* Si(111) with each surface Si atom capped by one hydrogen atom, reaction Si-H* + Ta(NMe2)5 → Si-Ta(NMe2)4* + HNMe2 (ligand exchange on a hydrogen-ended surface), 1.15 nm² cell: r²SCAN+rVV10 final length of the Ta-Si bond formed in the reaction 3.15 Å